Calculated properties

[r²SCAN] CoPtSi₂ (P2₁): density of states within about 0.2 eV of the Fermi level = 0.367 states/eV per atom
[GGA-PBEsol] VMn2 (C2/m), on the lattice of VMo2 (remark: doubtful): density of states within about 0.2 eV of the Fermi level = 1.050 states/eV per atom, spin polarisation near the Fermi level = -25.80 %, largest spin moment on one atom = 2.781 μB
[r²SCAN] TaV2Ru (F-43m): density of states within about 0.2 eV of the Fermi level = 0.628 states/eV per atom, mean Fermi velocity = 4.455 10⁵ m/s, Drude plasma energy (mean over directions) = 5.449 eV, resistivity times mean free path, ρλ (mean over directions) = 9.311 10⁻¹⁶ Ω m²
[HSE] Al₃GaNb₂ (R3̄m), at 6 GPa: density of states within about 0.2 eV of the Fermi level = 0.474 states/eV per atom
[LDA] CuV (Cmmm), cell parameters taken from VIr: density of states within about 0.2 eV of the Fermi level = 1.324 states/eV per atom, mean Fermi velocity = 1.910 10⁵ m/s
[r²SCAN] Ga₃ZnZr₃Ge₂ (P6̄2m): density of states within about 0.2 eV of the Fermi level = 0.516 states/eV per atom
[HSE] SrMgAgSn2 (I-4m2), +1.5% uniaxial strain along [001]: density of states within about 0.2 eV of the Fermi level = 0.197 states/eV per atom, energy relative to the unstrained cell = 1.610 meV/atom, uniaxial stress, positive in tension = 1.227 GPa
[rVV10] HgSbS₃ (Cmc2₁): density of states within about 0.2 eV of the Fermi level = 0.468 states/eV per atom